DFT (LDA) predicts that TaMoS2Te2 (space group P-6m2, no. 187) (-1.6% uniaxial strain along [0001]) has a volume of 20.0 Å³ per atom.

rev-vdW-DF2 gives W2NCl8 (space group P-1) (+2% biaxial strain in the (001) plane) a volume of 25.1 Å³ per atom.

AM05 predicts that K2LiOs2O6 (space group R-3, no. 148) has a volume of 13.8 Å³ per atom.

PET-OMAD-S (machine-learned potential) predicts that TaNbO5 (space group Pm) (-1.2% biaxial strain in the (001) plane) has a volume of 13.6 Å³ per atom.